1. unsaturated bond on a C atom bonded to three Si atoms, close to the interface of Al2O3 on 4H-SiC(0001), 1.0 Å into the 4H-SiC from interface 2, the C face, (000-1), of 4H-SiC against Al2O3, total charge 0, reaction: among the atoms of C• + H2, a step that breaks C-H and Al-H and forms C-H, Al-H and Al-H: DFT-r2SCAN (remark: one path at one site in one model; an end point may not be fully relaxed; the same calculation in HSE06 missed its lab check) energy of the reaction-path end point relative to the neutral dangling bond and H2 at infinite separation 0.75 eV, reaction energy from isolated reactants to isolated products 0.51 eV
2. a Ge dangling bond (backed by two Ge and one O) near the interface of Al2O3 on Ge(001), 0.3 Å into the Ge from interface 2, the lower (001) face of Ge against Al2O3, total charge 0, reaction: Ge• + H2 → Ge-H + H: HISS (remark: one path at one site in one model; the released atom ends up bonded, not free; an end point may not be fully relaxed; not checked against measurements) energy of the reaction-path end point relative to the neutral dangling bond and H2 at infinite separation 0.41 eV, reaction energy from isolated reactants to isolated products 1.49 eV
3. Si DB backed by three O atoms near the Si(001)/SiO2 interface, 3.1 Å into the amorphous SiO2 from interface 1, total charge 0, reaction: Si• + H2 → Si-H + H: RPBE (remark: one path at one site in one model; an end point may not be fully relaxed; the products have a lower arrangement; the same calculation in HSE06 missed its lab check) energy of the reaction-path end point relative to the neutral dangling bond and H2 at infinite separation 0.56 eV
4. near-interface Ga dangling bond backed by three N, SiO2 on GaN(1-100), 0.7 Å into the GaN from interface 1, total charge 0, reaction: Ga• + H2 → Ga-H + H: r2SCAN+rVV10 (remark: one path at one site in one model; the end was held apart, and is no minimum; not checked against measurements) energy of the reaction-path end point relative to the neutral dangling bond and H2 at infinite separation 1.22 eV